When GaSn5 in Cmmm is calculated with DFT (r2SCAN), the plasma frequency is 9.91 eV, the rms Fermi velocity is 13.8 ×10⁵ m/s, the resistivity times mean free path is 7.19 ×10⁻¹⁶ Ω m², the lowest plasma frequency is 9.50 eV, the highest plasma frequency is 10.39 eV and the resistivity times mean free path along best axis is 6.63 ×10⁻¹⁶ Ω m².
When La2Ni3IrSi4 in P4mm is calculated with DFT (r2SCAN), the plasma frequency is 4.04 eV, the rms Fermi velocity is 4.29 ×10⁵ m/s, the resistivity times mean free path is 13.6 ×10⁻¹⁶ Ω m², the lowest plasma frequency is 2.30 eV, the highest plasma frequency is 4.67 eV and the resistivity times mean free path along best axis is 10.1 ×10⁻¹⁶ Ω m².
When ZnNi9La2 in Cmmm is calculated with DFT (r2SCAN), the plasma frequency is 3.29 eV, the rms Fermi velocity is 2.89 ×10⁵ m/s, the resistivity times mean free path is 14.8 ×10⁻¹⁶ Ω m², the lowest plasma frequency is 3.23 eV, the highest plasma frequency is 3.35 eV and the resistivity times mean free path along best axis is 14.2 ×10⁻¹⁶ Ω m².
When AlPtY in Pnma is calculated with DFT (r2SCAN), the plasma frequency is 3.56 eV, the rms Fermi velocity is 4.46 ×10⁵ m/s, the resistivity times mean free path is 19.4 ×10⁻¹⁶ Ω m², the lowest plasma frequency is 2.88 eV, the highest plasma frequency is 3.86 eV and the resistivity times mean free path along best axis is 16.8 ×10⁻¹⁶ Ω m².
When SnZn4Ag3Ba2 in P-4m2 is calculated with DFT (r2SCAN), the plasma frequency is 3.55 eV, the rms Fermi velocity is 4.87 ×10⁵ m/s, the resistivity times mean free path is 21.2 ×10⁻¹⁶ Ω m², the lowest plasma frequency is 2.56 eV, the highest plasma frequency is 3.95 eV and the resistivity times mean free path along best axis is 16.9 ×10⁻¹⁶ Ω m².
We ran r²SCAN+rVV10 on Ag2KSb2 in C2/m and found that its plasma frequency is 3.77 eV, its rms Fermi velocity is 7.04 ×10⁵ m/s, its resistivity times mean free path is 24.9 ×10⁻¹⁶ Ω m², its lowest plasma frequency is 3.21 eV, its highest plasma frequency is 4.06 eV and its resistivity times mean free path along best axis is 21.0 ×10⁻¹⁶ Ω m².
We ran DFT (r2SCAN) on Ga2PtHf2 in P4/mbm and found that its plasma frequency is 2.45 eV, its rms Fermi velocity is 3.48 ×10⁵ m/s, its resistivity times mean free path is 31.5 ×10⁻¹⁶ Ω m², its lowest plasma frequency is 2.08 eV, its highest plasma frequency is 3.07 eV and its resistivity times mean free path along best axis is 21.8 ×10⁻¹⁶ Ω m².
When Sr2Pt6AlB in R-3m is calculated with DFT (r2SCAN), the plasma frequency is 3.63 eV, the rms Fermi velocity is 5.43 ×10⁵ m/s, the resistivity times mean free path is 21.2 ×10⁻¹⁶ Ω m², the lowest plasma frequency is 2.69 eV, the highest plasma frequency is 4.02 eV and the resistivity times mean free path along best axis is 18.1 ×10⁻¹⁶ Ω m².
When Bi4RhNiBa2 in Amm2 is calculated with r²SCAN+rVV10, the plasma frequency is 3.02 eV, the rms Fermi velocity is 5.21 ×10⁵ m/s, the resistivity times mean free path is 30.1 ×10⁻¹⁶ Ω m², the lowest plasma frequency is 2.26 eV, the highest plasma frequency is 3.86 eV and the resistivity times mean free path along best axis is 19.4 ×10⁻¹⁶ Ω m².
We ran DFT (r2SCAN) on Pd4AgSe8 in F-43m and found that its plasma frequency is 2.42 eV, its rms Fermi velocity is 3.34 ×10⁵ m/s and its resistivity times mean free path is 29.6 ×10⁻¹⁶ Ω m².
We ran DFT (r2SCAN) on GaCuGe13Si17 in Pm and found that its plasma frequency is 1.46 eV, its rms Fermi velocity is 4.11 ×10⁵ m/s, its resistivity times mean free path is 108 ×10⁻¹⁶ Ω m², its lowest plasma frequency is 0.24 eV, its highest plasma frequency is 2.36 eV and its resistivity times mean free path along best axis is 43.2 ×10⁻¹⁶ Ω m².
We ran r²SCAN+rVV10 on ZrCu2Rb2Se4 in C2/m and found that its plasma frequency is 0.43 eV, its rms Fermi velocity is 1.76 ×10⁵ m/s, its resistivity times mean free path is 514 ×10⁻¹⁶ Ω m², its lowest plasma frequency is 0.25 eV, its highest plasma frequency is 0.64 eV and its resistivity times mean free path along best axis is 257 ×10⁻¹⁶ Ω m².
When PtFeP in P4/nmm is calculated with DFT (r2SCAN), the plasma frequency is 2.22 eV, the rms Fermi velocity is 2.44 ×10⁵ m/s, the resistivity times mean free path is 27.4 ×10⁻¹⁶ Ω m², the lowest plasma frequency is 1.20 eV, the highest plasma frequency is 2.58 eV and the resistivity times mean free path along best axis is 20.6 ×10⁻¹⁶ Ω m².
When CsLuAgTe3 in Cmcm is calculated with r²SCAN+rVV10, the plasma frequency is 2.16 eV, the rms Fermi velocity is 4.22 ×10⁵ m/s, the resistivity times mean free path is 50.0 ×10⁻¹⁶ Ω m², the lowest plasma frequency is 0.26 eV, the highest plasma frequency is 2.83 eV and the resistivity times mean free path along best axis is 27.5 ×10⁻¹⁶ Ω m².
When Cu6CeO8Br in Fm-3m is calculated with DFT (r2SCAN), the plasma frequency is 0.79 eV, the rms Fermi velocity is 1.85 ×10⁵ m/s, the resistivity times mean free path is 163 ×10⁻¹⁶ Ω m² and the spin polarisation of current is 100 %.
We ran DFT (r2SCAN) on Rh3MgY2Ge4 in P-4m2 and found that its plasma frequency is 4.28 eV, its rms Fermi velocity is 5.02 ×10⁵ m/s, its resistivity times mean free path is 14.4 ×10⁻¹⁶ Ω m², its lowest plasma frequency is 2.53 eV, its highest plasma frequency is 4.93 eV and its resistivity times mean free path along best axis is 11.1 ×10⁻¹⁶ Ω m².
We ran r²SCAN+rVV10 on MnLa6Sb2 in P-62m and found that its plasma frequency is 1.69 eV, its rms Fermi velocity is 2.50 ×10⁵ m/s, its resistivity times mean free path is 48.1 ×10⁻¹⁶ Ω m², its lowest plasma frequency is 1.45 eV, its highest plasma frequency is 2.09 eV and its resistivity times mean free path along best axis is 30.5 ×10⁻¹⁶ Ω m².
When IrNiSrAs2 in I-4m2 is calculated with DFT (r2SCAN), the plasma frequency is 4.27 eV, the rms Fermi velocity is 4.97 ×10⁵ m/s, the resistivity times mean free path is 14.2 ×10⁻¹⁶ Ω m², the lowest plasma frequency is 4.21 eV, the highest plasma frequency is 4.30 eV and the resistivity times mean free path along best axis is 13.4 ×10⁻¹⁶ Ω m².
When Al2Ir2Ca in P4/mbm is calculated with DFT (r2SCAN), the plasma frequency is 4.74 eV, the rms Fermi velocity is 7.46 ×10⁵ m/s, the resistivity times mean free path is 16.8 ×10⁻¹⁶ Ω m², the lowest plasma frequency is 4.65 eV, the highest plasma frequency is 4.91 eV and the resistivity times mean free path along best axis is 14.4 ×10⁻¹⁶ Ω m².
We ran r²SCAN+rVV10 on Bi5MgLa3 in P63/mcm and found that its plasma frequency is 2.65 eV, its rms Fermi velocity is 3.67 ×10⁵ m/s, its resistivity times mean free path is 31.0 ×10⁻¹⁶ Ω m², its lowest plasma frequency is 2.41 eV, its highest plasma frequency is 3.07 eV and its resistivity times mean free path along best axis is 23.3 ×10⁻¹⁶ Ω m².
We ran DFT (r2SCAN) on InAgLa in Imm2 and found that its plasma frequency is 2.33 eV, its rms Fermi velocity is 3.28 ×10⁵ m/s, its resistivity times mean free path is 33.4 ×10⁻¹⁶ Ω m², its lowest plasma frequency is 2.14 eV, its highest plasma frequency is 2.57 eV and its resistivity times mean free path along best axis is 27.2 ×10⁻¹⁶ Ω m².
When SnPdBaSb in Cmcm is calculated with r²SCAN+rVV10, the plasma frequency is 3.70 eV, the rms Fermi velocity is 5.97 ×10⁵ m/s, the resistivity times mean free path is 23.2 ×10⁻¹⁶ Ω m², the lowest plasma frequency is 2.43 eV, the highest plasma frequency is 4.35 eV and the resistivity times mean free path along best axis is 17.4 ×10⁻¹⁶ Ω m².
We ran DFT (r2SCAN) on Au4CuHf in C2/m and found that its plasma frequency is 5.09 eV, its rms Fermi velocity is 6.09 ×10⁵ m/s, its resistivity times mean free path is 12.7 ×10⁻¹⁶ Ω m², its lowest plasma frequency is 4.38 eV, its highest plasma frequency is 5.97 eV and its resistivity times mean free path along best axis is 9.51 ×10⁻¹⁶ Ω m².
We ran DFT (r2SCAN) on Ga2CuPdSr in I-4m2 and found that its plasma frequency is 5.36 eV, its rms Fermi velocity is 7.47 ×10⁵ m/s, its resistivity times mean free path is 13.3 ×10⁻¹⁶ Ω m², its lowest plasma frequency is 4.99 eV, its highest plasma frequency is 5.53 eV and its resistivity times mean free path along best axis is 11.8 ×10⁻¹⁶ Ω m².